tetragonal MnCrV4(110) slab in P4/mmm, 4.1-Å-thick slab / HSE12s (remark: doubtful: it includes the strain energy of another functional's geometry) / surface energy: 3.42 J/m²
ScZrRuCo in F-43m, (110) surface, 11.2 Å film / r2SCAN+rVV10 / surface energy: 2.38 J/m²
orthorhombic ZnMg2O3(010) slab in Ama2, 7.9-Å-thick slab / MS1 (remark: doubtful: it includes the strain energy of another functional's geometry) / surface energy: 0.84 J/m²
tetragonal VTi2Si2(100) slab in P4/mbm, 6.4-Å-thick slab / r2SCAN (remark: doubtful) / surface energy: 2.55 J/m²
BaFe2Se4 in I4/m, (101) surface, 4.3 Å film / SevenNet-l3i5 (machine-learned potential) (remark: not the ground state) / surface energy: 0.21 J/m²
monoclinic Zn5SSe2Te2(010) slab in Cm, 8.2-Å-thick slab / r2SCAN+D3(BJ)-ATM+SOC (remark: doubtful: it includes the strain energy of another functional's geometry) / surface energy: 0.45 J/m²
Mg2YPd4Al in R-3m, (11-20) surface, 9.0 Å film / PBEsol / surface energy: 1.20 J/m²
rhombohedral V2Mg3O8(0001) slab in R-3m, 9.1-Å-thick slab / PBEsol / surface energy: 1.55 J/m²
orthorhombic V2TiC2(010) slab in Immm, 8.0-Å-thick slab / MACE-MPA-0 (machine-learned potential) / surface energy: 2.64 J/m²
tetragonal In2PtSc(100) slab in I4/mmm, 4.5-Å-thick slab / LDA (remark: doubtful: it includes the strain energy of another functional's geometry) / surface energy: 1.22 J/m²
InAlO3 in Pnma, (100) surface, 5.2 Å film / r2SCAN / surface energy: 1.48 J/m²
monoclinic ZrTe2(010) slab in C2/m, 5.8-Å-thick slab / optB88-vdW (remark: doubtful: it includes the strain energy of another functional's geometry) / surface energy: 0.99 J/m²